HSE06 on r2SCAN geometries gives an O atom (bonded to 2 Ga and 1 Zn; 2.82 Å from the defect) at interstitial H (charge -1; as a hydroxyl; nearest metals Ga at 2.4 Å, Ga at 2.4 Å, Ga at 2.5 Å, Ga at 2.5 Å and Ga at 2.6 Å) in amorphous Ga-Zn oxide (Ga:Zn = 2:1) (remark: such values missed their lab check; a learned potential made the glass; metals trap two of the electrons, and in HSE06 such forms are almost never as stable as charge +1) an oxygen-17 quadrupolar coupling C_Q of 5.30 MHz. r2SCAN+rVV10 gives the reaction P=O + HF → P(F)-OH of one molecule with one P=O bond in phosphosilicate glass (PSG) with P:Si = 1:8 (Si32P4O74 model) (at one 1.46 Å bond picked as typical, with the attacked P bonded to 4 O, and the double bond's O to 1 P) (remark: this method missed its lab check on reaction energies; the glass is a bond-switching model) a ΔG_rxn (25 °C, each gas at 1 bar) of 0.43 eV, a ΔG_rxn (400 °C, each gas at 1 bar) of 1.02 eV and a ΔG_rxn (900 °C, each gas at 1 bar) of 1.78 eV. PBE0-D3(BJ)//ωB97X-D3(BJ) gives the reactant complex of the gas-phase reaction Al(CH3CH(CH3)O)(CH3)2 + Si(CH3)(OSiH3)3 → Al(CH3)3 + Si(OSiH3)3(OCH(CH3)2) (singlet; second reactant: a molecular model of a methyl; surface modeled: a low-k organosilicate) (remark: not checked against measurements) an enthalpy relative to the separated reactants at 298 K of -90.7 kJ/mol. ωB97M-V//ωB97X-D3(BJ) predicts that the Si2H3 + H channel of gas-phase Si2H4 dissociation (parent molecule: disilene) (remark: not checked against measurements) has a bond dissociation energy (BDE) at 0 K of 3.28 eV. r2SCAN + T-matrix and Boltzmann transport predicts that N at an interstitial site in c-BAs (net charge -1 per defect, number density 1 x 10^20/cm^3, scattering by free charge carriers excluded) (remark: this method missed its lab check on dopants that give free carriers; rough, as an atom is too loosely held to be harmonic) has a relative reduction in κph (300 K) of 86 % and an additional thermal resistivity at 300 K of 4.2 m K/kW. DD-PBE0 gives an O vacancy in amorphous In-Ga oxide (In:Ga = 2:1) (remark: a learned potential made the glass; not checked against measurements) a σ over sites of the lowest single-hop barrier for vacancy migration, charge +2 of 0.37 eV. r2SCAN ΔSCF on r2SCAN+rVV10 geometries gives an O atom (bonded to C; one of 6 alike) of intact adsorbed dicobalt hexacarbonyl tert-butylacetylene on Ir(111), with a quarter layer of O in fcc hollows (2×2) (coverage 0.98 per nm²) (remark: not checked against measurements; at best metastable, as a reacted form is lower; a charge-transfer final state, so the main line may lie higher) a core-level O 1s binding-energy shift (relative to O bonded to C in gaseous CCTBA, after adding the adsorbate-free surface's work function) of -0.53 eV and a final-state (screening) part of the O 1s shift (relative to O bonded to C in gaseous CCTBA, after adding the adsorbate-free surface's work function) of -1.70 eV. PBE0-D3(BJ) gives gaseous SiCl4(py) (py: pyridine) a shortest centre–ligand Si–Cl bond length of 2.021 Å, a longest Si-Cl bond length, centre to ligand of 2.033 Å, a d_Si-N (central atom-ligand bond) of 3.351 Å, an IAO net atomic charge on the central silicon atom of 1.13 e and an atoms-in-molecules (AIM) charge of the central Si atom of 2.96 e. one-shot HSE06 on r2SCAN+rVV10 orbitals and geometries predicts that a free-standing (011) slab of polar orthorhombic (Pca21) ZrO2 with 7 cation layers (polar axis along c, clean surfaces) (remark: not checked against measurements; it may have no barrier to the lower form; only metastable; the k-mesh can miss a band edge) has an electron affinity from the bulk CBM at the positive polar surface of 0.57 eV and an electron affinity from the bulk CBM at the negative polar surface of 2.19 eV. r²SCAN predicts that the vacancy–vacancy complex (v_O–v_O) in ZnO (charge state +2) (remark: the vacancy's electrons may be shared out unevenly) has a net atomic charge from Bader analysis for one Zn atom 1.3 Å from the center of the defect of 0.65 e, an average net Bader charge of 2 zinc atoms at a distance of 2.4 Å from the defect centre of 1.02 e, a net atomic charge from Bader analysis for one O atom 2.6 Å from the center of the defect of -1.26 e, an average net Bader charge of 2 oxygen atoms at a distance of 2.7 Å from the defect centre of -1.26 e, a net atomic charge from Bader analysis for one O atom 2.8 Å from the center of the defect of -1.25 e and a net atomic charge from Bader analysis for one Zn atom 2.9 Å from the center of the defect of 1.20 e. CCSD(T)//ωB97X-D3(BJ) predicts that the gas-phase electron-impact dissociative ionization Sn(SH)2 + e⁻ → SH⁺ + Sn(SH) + 2e⁻ (remark: not checked against measurements) has a 0 K thermochemical threshold energy of 13.43 eV. HSE06-D3(BJ)//r2SCAN+rVV10 predicts that the reaction Ni(OCH3)2* + 2 H* (on O) → Ni vacancy holding 2 H + Ni(OCH3)2(g) at a top Ni atom (originally bonded to 5 O) on bare NiO(100) (1.38 nm² cell) (remark: not checked against measurements; another spin state is close in energy) has a ΔE_des of the etch product of 3.08 eV. dielectric-dependent r2SCAN hybrid on r2SCAN geometries gives Rh_Si at a Lomer edge dislocation in cubic Si (space group Fd-3m) (Burgers vector 1/2⟨110⟩, line along ⟨110⟩, glide plane (001), core structure: 5/7 ring, one defect per 15.4 Å of line) (remark: the same calculation in r2SCAN missed its lab check; the crystal between the cell's cores is strongly sheared) an Eb to the dislocation (Eb > 0 attractive), EF at midgap, q_core = -1, q_bulk = +1 of 0.93 eV. rev-vdW-DF2 predicts that SiMe3F adsorbed on bare Ru(0001) (molecular adsorption, coverage 0.99 nm⁻²) (remark: the same calculation in r2SCAN+rVV10 missed its lab check; at best metastable, as a reacted form is lower in r2SCAN+rVV10) has an adsorption energy, negative when adsorption is favourable of -0.47 eV. scalar-relativistic PBE0 predicts that a free pair of neutral aluminum and gold atoms (lowest electronic state found, unrestricted calculation) (remark: unlike r2SCAN's) has a net number of unpaired spins at a separation of 0.6 Å of 0.00 and a net number of unpaired spins at a separation of 1.2 Å of 0.00. PW6B95-D3(BJ)//ωB97X-D3(BJ) gives the gas-phase abstraction Ru(chd)(CO)3 + Cl → Ru(cyclo[CH2CHCHCHCHCH])(CO)3 + HCl (chd: 1,3-cyclohexadiene) (remark: the same calculation in ωB97M-V missed its lab check on transition metals' reaction enthalpies) a reaction enthalpy ΔHr (298 K) of -73.8 kJ/mol. ωB97M-V//ωB97X-D3(BJ) predicts that loss of Br⁺ from gas-phase NClBr2⁺ leaving neutral NClBr (remark: not checked against measurements) has a dissociation energy (T = 0 K) of 3.60 eV. ωB97M(2)//PBE0-D3(BJ) predicts that the gas-phase reaction Sb(OH)3 → Sb(OH)2 + OH (remark: not checked against measurements) has a BDE_298 of 383.7 kJ/mol. r2SCAN + Boltzmann transport gives Al-terminated CsCl-type NiAl(100) roughened by a two-layer-high mound of about one monolayer of its own atoms (131 Å² surface cell) (remark: this method missed its lab check on pure metals) a diffuse scattering fraction 1 - p (0 for specular scattering) of 0.854 and a thickness-normalised excess resistivity Δρ·d for one surface of a thick film of 9.71 μΩ cm nm. PBE0-D3(BJ)//ωB97X-D3(BJ) predicts that gaseous NbBr4⁻ (triplet, anion of: niobium tetrabromide) (remark: the singlet is spin-contaminated, so the true gap is probably about twice this) has a ΔE(triplet → singlet) excluding zero-point energy of 0.37 eV. scalar-relativistic MP2 predicts that a free pair of neutral carbon and niobium atoms (lowest electronic state found, classical scattering, repulsive part of the potential, vs. center-of-mass energy) (remark: not checked against measurements) has a diffusion cross section at 100 eV of 2.42 Å², a diffusion cross section at 300 eV of 1.45 Å², a diffusion cross section at 1000 eV of 0.674 Å² and a diffusion cross section at 3000 eV of 0.294 Å². transition-state theory on r2SCAN-D4//PBE0-D3(BJ) gives the gas-phase reaction SbBr3 + H2O → SbBr2(OH) + HBr (remark: not checked against measurements; the saddle lies below the separated products; the barrier from the reactants' complex may be much higher) a common logarithm of the pseudo-unimolecular rate constant in s⁻¹ at 200 °C with the co-reactant at 100 Pa of -1.2, a common logarithm of the pseudo-unimolecular rate constant in s⁻¹ at 300 °C with the co-reactant at 100 Pa of -0.5 and a common logarithm of the pseudo-unimolecular rate constant in s⁻¹ at 400 °C with the co-reactant at 100 Pa of 0.0. r2SCAN ΔSCF on r2SCAN+rVV10 geometries predicts that a Hf atom (bonded to 4 Br, and to 3 O of the surface) of intact adsorbed HfBr4 on (0001)-oriented α-Al2O3 with its surface hydroxylated to 15.3 bridging OH per nm² (adsorption density 0.73 nm⁻²) (remark: not checked against measurements; less sure for a transition metal in a compound) has a ΔBE(Hf 4f7/2) vs. gas-phase HfBr4 (reference Hf bonded to 4 Br) of -2.56 eV, an initial-state contribution to the hafnium 4f7/2 chemical shift from hafnium with 4 bonded bromine neighbours in HfBr4 vapour of -1.65 eV and a core-hole screening part of the Hf 4f7/2 CLS relative to Hf coordinated to 4 Br in an isolated HfBr4 molecule of -0.91 eV. HSE06-D3(BJ)//r2SCAN+rVV10 predicts that the reaction N-H* + Ru(EtCp)2 → N-Ru(EtCp)* + EtCpH (Ru(EtCp)2 = bis(ethylcyclopentadienyl)ruthenium) at a full inhibitor layer of benzoic acid (bound by PhCOOH + NH2* → C7H5O2* + NH3; 4.3 per nm²) on amorphous Si3N4 with 4.3 NH2 and 4.3 NH per nm² (1.16 nm² cell) (remark: not checked against measurements; from a constrained structure, not a true saddle; its edge-sharing tetrahedra may be unusually reactive; one patch of a glass that a learned potential made; the slab has a lower form) has a ΔE‡ relative to the separated reactants of 9.60 eV, a reaction barrier from the adsorbed state of 10.35 eV and an ETS(inhibited) − ETS(uninhibited), each at its best site of 7.92 eV.